ordered PtNiGe0.5Si1.5 in Pm, No. 6 (-2.4% equibiaxial strain in (010), other strain components zero) was studied in PBE, where its density of states within about 0.2 eV of the Fermi energy equals 0.251 states/eV per atom.
Within r2SCAN, beta′-AgZn in Pm-3m is found to have a density of states within about 0.2 eV of the Fermi energy of 0.235 states/eV per atom and a Fermi velocity averaged over the Fermi surface of 15.23 10⁵ m/s.
Within PBEsol, Sc6HgAlC2 in P4/mmm, No. 123 (-1.5% equibiaxial strain in (001)) is found to have a density of states within about 0.2 eV of the Fermi energy of 0.662 states/eV per atom, a ΔE vs. the undeformed cell of 6.706 meV/atom and a mean biaxial stress (tension positive) of -4.045 GPa.
YHf2Zr in Pmm2, No. 25 (uniaxial ε_[001] = +3.6%, ε⊥ = 0) was studied in revPBE, where its density of states within about 0.2 eV of the Fermi energy equals 0.943 states/eV per atom, its Fermi velocity averaged over the Fermi surface equals 2.608 10⁵ m/s, its ΔE vs. the undeformed cell equals 12.09 meV/atom and its uniaxial stress σ (positive in tension) equals 4.146 GPa.
Cd3PAs in P-6m2, No. 187 was studied in PBE+D3, where its density of states within about 0.2 eV of the Fermi energy equals 0.109 states/eV per atom.
MnAuCoNi5 in Pmmm, No. 47 was studied in r2SCAN, where its density of states within about 0.2 eV of the Fermi energy equals 0.759 states/eV per atom, its spin polarization near EF equals -60.96 % and its largest on-site spin moment equals 3.556 Bohr magnetons.
Hf2Zr2CN3 in R-3m, No. 166 was studied in r2SCAN, where its density of states within about 0.2 eV of the Fermi energy equals 0.284 states/eV per atom.
Within PBEsol+U, manganese aluminum in Pm-3m, No. 221 is found to have a density of states within about 0.2 eV of the Fermi energy of 1.023 states/eV per atom, a Fermi velocity averaged over the Fermi surface of 2.632 10⁵ m/s, a spin polarization near EF of -82.85 % and a largest on-site spin moment of 1.837 Bohr magnetons. When MnAl (τ, P4/mmm) is measured, the ordered moment is 1.94 μB (for Mn).
Within WC, RbAgF3 in Pm-3m, No. 221 (uniaxial ε_[111] = +1%, ε⊥ = 0) is found to have a density of states within about 0.2 eV of the Fermi energy of 0.260 states/eV per atom.
Ni2TlSe2 in I4/mmm, No. 139 was studied in LAK, where its density of states within about 0.2 eV of the Fermi energy equals 0.983 states/eV per atom.
Within LDA, Au3Cu3Sb2 in Pmm2, No. 25 is found to have a density of states within about 0.2 eV of the Fermi energy of 0.340 states/eV per atom.
Within r2SCAN, LiZn2Pt in Fm-3m, No. 225 is found to have a density of states within about 0.2 eV of the Fermi energy of 0.290 states/eV per atom and a Fermi velocity averaged over the Fermi surface of 10.55 10⁵ m/s.
SrSnP in P4/nmm was studied in PBE, where its density of states within about 0.2 eV of the Fermi energy equals 0.275 states/eV per atom.
TaWSSe3 in P3m1, No. 156 (uniaxial ε_[11-20] = -4.5%, ε⊥ = 0) was studied in PBE+D3(BJ), where its density of states within about 0.2 eV of the Fermi energy equals 0.501 states/eV per atom, its ΔE vs. the undeformed cell equals 25.93 meV/atom and its uniaxial stress σ (positive in tension) equals -9.002 GPa.
Ta2NbWRu4 in P4mm, No. 99 (2 GPa) was studied in r2SCAN, where its density of states within about 0.2 eV of the Fermi energy equals 0.849 states/eV per atom.
Within PBE, NiAgSi4 in P4/mmm (at 6 GPa) (remark: doubtful) is found to have a density of states within about 0.2 eV of the Fermi energy of 0.378 states/eV per atom.
WRuSi in F-43m, No. 216 was studied in r2SCAN+rVV10 (remark: doubtful), where its density of states within about 0.2 eV of the Fermi energy equals 0.056 states/eV per atom.
β-MoGe2 in I4/mmm (+3.6% shear strain between [100] and [001]) was studied in r2SCAN+rVV10, where its density of states within about 0.2 eV of the Fermi energy equals 0.165 states/eV per atom and its Fermi velocity averaged over the Fermi surface equals 4.232 10⁵ m/s.
Within vdW-DF2, LaCu3Pt2 in P6/mmm, No. 191 is found to have a density of states within about 0.2 eV of the Fermi energy of 0.265 states/eV per atom.
A sheet of TiReSe4 was studied in PBEsol+SOC, where its density of states within about 0.2 eV of the Fermi energy equals 0.406 states/eV per atom.
AuCdSi in Fmmm was studied in PBEsol, where its density of states within about 0.2 eV of the Fermi energy equals 0.378 states/eV per atom.
Within rVV10, VNbS4 in P-6m2, No. 187 is found to have a density of states within about 0.2 eV of the Fermi energy of 0.598 states/eV per atom, a spin polarization near EF of -22.12 %, a largest on-site spin moment of 0.900 Bohr magnetons, an isotropic shear modulus μ (Hill approximation) of 23.28 GPa, a Hill-averaged Young's modulus of 60.53 GPa and an elastic modulus C11 of 164.7 GPa.
Within PBE+D3(BJ), TaPtTe4 in P2/m, No. 10 is found to have a density of states within about 0.2 eV of the Fermi energy of 0.607 states/eV per atom.
Within r2SCAN, Zr5C3Si2 in R-3m, No. 166 (remark: doubtful: the average over energy may be far from the value at the Fermi level itself, and can even change the other way) is found to have a density of states within about 0.2 eV of the Fermi energy of 0.306 states/eV per atom.